Computed values

We ran WC on a RbO(100) slab (space group Immm, orthorhombic) (6.2 Å thick film) and found that its CBM depth below vacuum is 1.21 eV.

We ran RPBE+D3 on an Al3P2As(11-20) slab (space group P3m1, trigonal) (5.9 Å thick film) and found that its CBM depth below vacuum is 5.00 eV.

We ran DFT (LDA) on a sheet of WSeTe (space group P63mc) (1 layer) (remark: doubtful) and found that its CBM depth below vacuum is 3.98 eV.

We ran revTPSS on an A-type yttrium oxide(11-20) slab (7.3 Å thick film) and found that its CBM depth below vacuum is 1.34 eV. When Y2O3 (Ia-3) is measured, the electron affinity is 1.84 eV.

When the (100) surface of BPS4 (space group I-4) (5.3 Å film) is calculated with DFT (LDA), the CBM depth below vacuum is 3.38 eV.

When a tetragonal rutile tin dioxide(110) slab (10.1 Å thick film) is calculated with HSE06@PBE, the CBM depth below vacuum is 6.40 eV. In the lab, SnO2 (rutile, P42/mnm) shows an electron affinity of 4.5 eV (approximate, from conduction band minimum versus vacuum).

When an isolated sheet of Sn2SeS3 is calculated with hybrid DFT (HSE06), the CBM depth below vacuum is 5.12 eV.

We ran WC on a (001)-oriented surface of karrooite (magnesium dititanate) (5.1 Å thick film) and found that its CBM depth below vacuum is 3.47 eV.